## BaEu(CN2)Br2 [Cm]
r²SCAN results
hole effective mass along the a axis: 22 m_e

## C4H8Li2O8 [P-1]
r2SCAN+rVV10 results
effective mass of holes in a direction inclined at 2° to [1−1−1]: 1.2 m_e
effective mass of holes in a direction inclined at 22° to [11−1]: 30 m_e

## triclinic C12H16FeN2O8 [#2]
r2SCAN+rVV10 results
effective mass of holes at 18° to the ab-plane normal: 16 m_e

## monoclinic Cl8 Pb2 Rb1 V1 [#10]
r2SCAN+U+rVV10 results
m*_h,b: 4.3 m_e
hole effective mass along [001]: 4.4 m_e